Calculated properties

TaCuRb2Se4 [Fddd, No. 70]; r²SCAN; E_form: -1.13 eV per atom
SrEu(SO3)2 [Pm]; r2SCAN+rVV10 (remark: the magnetic order is undecided); largest atomic magnetic moment: 6.79 μ_B; μ_0M_s: 0.59 T; magnetic energy difference ΔE = E_other − EFM (lowest-energy other order): 0.0 meV per magnetic atom
Cr2ScRb4F12 [Imma, No. 74]; a test of r2SCAN+U's magnetic order (no splitting calculated); average altermagnetic spin splitting (HSE06): 0.000 eV
europium thioaluminate [Cccm, No. 66]; r²SCAN (remark: the magnetic order is undecided); largest atomic magnetic moment: 6.90 μ_B; μ_0M_s: 0.50 T; magnetic energy difference ΔE = E_other − EFM (lowest-energy other order): 0.0 meV per magnetic atom
KSiB3 [R-3m, No. 166]; r2SCAN+rVV10; crystal density: 2.58 g cm⁻³; energy relative to competing phases: -26 meV per atom; cohesive energy of the solid: 5.04 eV per atom
SbAsP2 [P2_12_12_1, No. 19]; r2SCAN+rVV10; magnetic moment: 0.00 μB per atom
TiCoSr2O6 [Fm-3m, No. 225]; r2SCAN+U; magnetic moment: 0.00 μB per atom
FeNiOF3 [P-42_1m, No. 113]; r2SCAN+U; largest atomic magnetic moment: 3.91 μ_B; μ_0M_s: 0.00 T; magnetic energy difference ΔE = E_other − EFM (lowest-energy other order): -63 meV per magnetic atom
Pt5S2Br6 [Immm, No. 71]; HSE; theoretical electronic band gap: 1.31 eV
SrSiS3 [P21/c]; HSE; theoretical Eg^dir: 4.30 eV
Pb2Cs5F9 [R32, No. 155]; r²SCAN; mean atomic volume: 26.3 Å³/atom
Zr6FeZn2 [P-62m]; GGA-PBE; theoretical electronic band gap: 0.00 eV